Simulation summary

Task: estimate the HSE06 on r2SCAN geometries result for an In atom (neighbours O at 2.12, 2.18, 2.20, 2.21 and 2.32 Å; nearest metal Ga at 3.02 Å; 3.52 Å from the defect) at an O vacancy holding one H (charge 0; as H on metal; the missing O was bonded to 2 In and 2 Zn; nearest metals Zn at 1.9 Å, In at 2.0 Å, In at 2.5 Å, Zn at 2.8 Å and In at 3.5 Å) in melt-quenched amorphous InGaZnO4 (quench rate 270 K/ps) (remark: a learned potential made the glass; this form is never the stable one in HSE06).
Answer: l = 0 component of the spin population in the atom's PAW augmentation sphere 0.012 electrons, atomic p spin population (PAW sphere) 0.027 electrons and d-orbital spin population in the atom's PAW sphere 0.016 electrons